{"compound": "BaLaNiTe3", "space_group": "Cmcm", "method": "r2SCAN+SOC", "orbital moments (spins along c, Ni) [μB]": 0.029, "orbital moments (spins along [1 0 0], Ni) [μB]": 0.017}